{"compound": "a Si vacancy with added 2 H near the interface of amorphous SiO2 on amorphous InGaZnO4", "system": "1.8 Å into the amorphous SiO2 from interface 1", "method": "HISS", "remark": "one site in one model; shallow levels aren't counted; includes a wider rearrangement of the stack", "equilibrium trap charge state with E_F at E_v of a-InGaZnO4 [e]": 2, "q at E_F = E_CBM of amorphous InGaZnO4 [e]": -2}
{"compound": "Al_Ga with added F near the a-HfO2/a-InGaZnO4 interface", "system": "depth in a-InGaZnO4 = 2.9 Å, relative to interface 1", "method": "DFT-r2SCAN", "remark": "one site in one model; shallow levels aren't counted; its depth differs with its charge", "equilibrium trap charge state with E_F at E_v of a-InGaZnO4 [e]": 1, "q at E_F = E_CBM of amorphous InGaZnO4 [e]": -1}
{"compound": "N_O with added H near the a-Al2O3/a-InGaZnO4 interface", "system": "depth in a-InGaZnO4 = 6.5 Å, relative to interface 1", "method": "DFT-HSE06", "remark": "one site in one model; shallow levels aren't counted; the passivant doesn't stay bonded at the defect; includes a wider rearrangement of the stack; a more oxidized form may be more stable; its depth differs with its charge", "equilibrium trap charge state with E_F at E_v of a-InGaZnO4 [e]": 6, "q at E_F = E_CBM of amorphous InGaZnO4 [e]": 0.00}